Computed values

| Formula | Symmetry | Method | Computed energy gap [eV] |
|---|---|---|---|
| ReC₄N₃ | R3̄c, no. 167 | r2SCAN | 0.0 |